FeVO₄ (iron orthovanadate) (Imma) | r²SCAN+U | V_zz(Fe) 4.02 ×10²¹ V/m² | EFG asymmetry parameter η at the Fe site 0.86 | V_zz(V) -8.01 ×10²¹ V/m² | EFG asymmetry parameter η at the V site 0.53 | unsigned quadrupole coupling constant (QCC) of V 10.1 MHz | highest V NQR frequency 2.10 MHz